Calculated properties

Calculations on LuAgSe₂ [P4̄2₁m, tetragonal] with r²SCAN+rVV10 yield a magnetization M of 0.00 Bohr magnetons per atom.
With DFT-PBE, we obtain for monoclinic NiP₂ a magnetization M of 0.00 Bohr magnetons per atom.
Calculations on LiRu₃Si₂ [I4/mmm, tetragonal] with DFT-PBEsol yield a magnetization M of 0.00 Bohr magnetons per atom.
With DFT-PBE, we obtain for Ba₂Bi₂Te [Fmmm, orthorhombic] a magnetization M of 0.00 Bohr magnetons per atom.
Calculations on RbMn₆As₇O₂₄ [P2₁/m, monoclinic] with r²SCAN+U yield a magnetization M of 0.00 Bohr magnetons per atom.
With DFT-r2SCAN, we obtain for Na₆MnCl₈ [Fm3̄m, cubic] a magnetization M of 0.00 Bohr magnetons per atom.
Calculations on NaBaSb [Pnma, orthorhombic] with r²SCAN+rVV10 yield a magnetization M of 0.00 Bohr magnetons per atom.
With DFT-r2SCAN, we obtain for PdSn [Fm3̄m, cubic] a magnetization M of 0.00 Bohr magnetons per atom.
With DFT-r2SCAN, we obtain for SrRhO₃ [Pm3̄m, cubic] a magnetization M of 0.26 Bohr magnetons per atom.
With DFT-r2SCAN, we obtain for Cu4AsTe3 [Cmm2] a magnetization M of 0.00 Bohr magnetons per atom.
Calculations on ordered NaW₁.₅Mo₁.₅Se₃ [P6̄, hexagonal] with DFT-r2SCAN yield a magnetization M of 0.00 Bohr magnetons per atom.
With HSEsol, we obtain for SrIBr [P4/nmm, tetragonal] a magnetization M of 0.00 Bohr magnetons per atom.